{"compound": "amorphous Si2N2O terminated with 1.7 NH2, 3.4 OH and 3.4 NH per nm²", "system": "surface N atom (bonded to 2 Si, and to O of the adsorbate; 2.8 Å below the adsorbate-free surface's top heavy atom) beside adsorbed atomic O, at a coverage of 0.85/nm²", "method": "r²SCAN+rVV10", "remark": "one small patch, and a learned potential made the glass; the surface is metastable, as it has a lower form; a bond of the surface opens", "d_min(N–Si) [angstrom]": 1.72, "maximum N–Si bond length [angstrom]": 1.77, "N(surface)-O(adsorbate) bond distance [angstrom]": 1.49}